* InBiTe [Pnma]: HSE06 calculated smallest direct band-gap energy E_g,dir 0.96 eV, calculated band-gap energy (incl. SOC) 0.35 eV, calculated E_g^dir (with SOC) 0.36 eV
* Ag3RhMg6 [P2_1/m]: r²SCAN bulk resistivity times mean free path along the axis where the product is largest 15.8 ×10⁻¹⁶ Ω m²
* bismuth arsenide [R3m]: r²SCAN+rVV10 average volume of bismuth atoms by Bader partitioning 27.9 Å³, average volume of arsenic atoms by Bader partitioning 27.8 Å³
* Na3MnSiO4(BO3) [P21/m]: r²SCAN+U largest local spin moment inside an integration sphere 2.67 μ_B